DFT results

According to PBEsol on HSE06 geometries, a B–B defect pair (B_Al–B_Al) in wurtzite aluminum nitride (charge +1, spin 1/2, about C1 symmetry, nucleus: Al with 4 N at 1.87 to 1.94 Å, 1.94 Å from the atom with the most spin) (remark: the isotropic part lacks core polarization) has an isotropic ²⁷Al HFCC of -23.3 MHz and a ²⁷Al anisotropic hyperfine constant b (A∥ = a + 2b) of 0.69 MHz.